Simulation summary

1. HfSnK2Se4 [P-1, triclinic]: HSE (remark: doubtful: it includes the strain energy of another functional's geometry) energy per atom referenced to the P2/m-ordered phase with 46% unlike pairs 149.6 meV per atom
2. InTlNa2Br4 [P-1, triclinic]: r²SCAN (remark: doubtful: it includes the strain energy of another functional's geometry) energy per atom referenced to the P2/m-ordered phase with 46% unlike pairs 22.37 meV per atom